Calculations on rhombohedral H1 Tc1 in R-3m with r2SCAN meta-GGA yield a formation enthalpy of -0.1 eV per atom.
With r2SCAN meta-GGA, we obtain for Ti2TlC MAX phase a formation enthalpy of -0.7 eV per atom.
Calculations on cubic Ga12 Pd1 U4 in Im-3m with r2SCAN meta-GGA yield a formation enthalpy of -0.5 eV per atom.
Calculations on orthorhombic Ag2 Cs3 Li1 Te3 in Pmmn with r2SCAN+rVV10 yield a formation enthalpy of -0.9 eV per atom.
With r2SCAN+rVV10, we obtain for cubic Bi1 Na1 S2 in Fd-3m a formation enthalpy of -0.9 eV per atom.
With r2SCAN meta-GGA, we obtain for tetragonal B1 Be2 Ir2 in P4/nmm a formation enthalpy of -0.4 eV per atom.
With r2SCAN meta-GGA, we obtain for tetragonal Ca1 Cu2 O2 in I4_1/amd a formation enthalpy of -1.5 eV per atom.
Calculations on tetragonal Hg1 Li2 Na6 in P4/nmm with r2SCAN meta-GGA yield a formation enthalpy of -0.1 eV per atom.
Calculations on tetragonal Ca1 O2 Pt1 in P4/mmm with r2SCAN meta-GGA yield a formation enthalpy of -1.7 eV per atom.
With r2SCAN meta-GGA, we obtain for monoclinic Ba2 Ga1 Tl3 in P2_1/m a formation enthalpy of -0.5 eV per atom.
With GGA-PBEsol, we obtain for Li5NiCuSi2 in P3m1 a formation enthalpy of -0.3 eV per atom.
With r2SCAN+rVV10, we obtain for monoclinic Hf3 K4 Se14 in C2/c a formation enthalpy of -1.1 eV per atom.
With GGA-PBEsol, we obtain for orthorhombic Ba2 Ge1 Ru2 in Immm a formation enthalpy of 0.0 eV per atom.
Calculations on BiThTe in P4/nmm with r2SCAN meta-GGA yield a formation enthalpy of -1.1 eV per atom.
Calculations on trigonal Ca1 Cu2 Na1 Sb2 in P-3m1 with r2SCAN meta-GGA yield a formation enthalpy of -0.5 eV per atom.
With r2SCAN+rVV10, we obtain for orthorhombic F4 Mg1 Na2 in Pbca a formation enthalpy of -3.4 eV per atom.